Computed values

Ga$_3$Al$_5$P$_2$As$_6$ [R3m, no. 160], In substituting for Al (In$_{Al}$) (site 4 of 5), substituted fraction x = 1/15 by SOGGA => calculated largest spacing between adjacent energy levels near the Fermi level 1.008 eV, calculated E$_{gap}$ (HOMO-LUMO) 1.008 eV
K$_2$N$_2$O$_5$ [P1, no. 1], neutral vacant K site (Va$_{K}$) (6-fold site), cell size N$_{atoms}$ = 54 by HSE06 hybrid DFT => calculated largest spacing between adjacent energy levels near the Fermi level 3.091 eV, calculated E$_{gap}$ (HOMO-LUMO) 0.284 eV, total magnetization of the cell 1 μB, maximum spin magnetic moment on a single atom 0.125 μB
Hf3SnO8 [P2], V substituting for Hf (site 1 of 3), 1 in 6 by GW (G₀W₀@r2SCAN) (remark: doubtful) => calculated largest spacing between adjacent energy levels near the Fermi level 2.076 eV
Hf$_2$Pt$_2$S$_3$Se$_5$ [P3m1, no. 156], neutral O interstitial defect (O$_{i}$), cell size N$_{atoms}$ = 48 by r2SCAN0 => calculated largest spacing between adjacent energy levels near the Fermi level 1.626 eV, calculated E$_{gap}$ (HOMO-LUMO) 1.626 eV
RbZnP [P-6m2, no. 187], Ge substituting for P (Ge$_{P}$), substituted fraction x = 1/12 by HSE06 hybrid DFT => calculated largest spacing between adjacent energy levels near the Fermi level 1.119 eV, calculated E$_{gap}$ (HOMO-LUMO) 0.000 eV
Fr$_2$AgAsBr$_6$ [Fm-3m, no. 225], Cs substituting for Fr (Cs$_{Fr}$), substituted fraction x = 1/8 by DFT (PBEsol) => calculated largest spacing between adjacent energy levels near the Fermi level 0.576 eV, calculated E$_{gap}$ (HOMO-LUMO) 0.576 eV
CaTi2O4-type MgAl$_2$O$_4$, H substituting for O (H$_{O}$) (next to 4 Al), substituted fraction x = 1/40 by r2SCAN+D3(BJ)-ATM => calculated largest spacing between adjacent energy levels near the Fermi level 4.422 eV, calculated E$_{gap}$ (HOMO-LUMO) 1.732 eV
pyrochlore In$_2$Ge$_2$O$_7$, Pt substituting for In (Pt$_{In}$), substituted fraction x = 1/8 by r2SCAN+rVV10 => calculated largest spacing between adjacent energy levels near the Fermi level 1.217 eV, calculated E$_{gap}$ (HOMO-LUMO) 1.217 eV [measured: undoped In2Ge2O7 (C2/m): band gap 4.43 eV]
Sc$_4$In$_3$N$_7$ [R3, no. 146] by DD-RSH-CAM+SOC => calculated largest spacing between adjacent energy levels near the Fermi level 3.299 eV, calculated E$_{gap}$ (HOMO-LUMO) 3.299 eV
W$_2$Se$_3$Te [Pmm2, no. 25], Cl substituting for Te (Cl$_{Te}$), substituted fraction x = 1/4 by HSE06 hybrid DFT => calculated largest spacing between adjacent energy levels near the Fermi level 0.985 eV, calculated E$_{gap}$ (HOMO-LUMO) 0.000 eV
NaMnO$_4$ [P2$_1$/c, no. 14] by HSE06 hybrid DFT => calculated largest spacing between adjacent energy levels near the Fermi level 3.163 eV, calculated E$_{gap}$ (HOMO-LUMO) 3.163 eV
Hf$_2$ZrSnSe$_8$ [P3m1, no. 156], Al substituting for Sn (Al$_{Sn}$), substituted fraction x = 1/4 by r2SCAN+D3(BJ) (remark: doubtful: the moment doesn't fit the electron count, so bands are partly filled on this k-mesh) => calculated largest spacing between adjacent energy levels near the Fermi level 0.576 eV, calculated E$_{gap}$ (HOMO-LUMO) 0.000 eV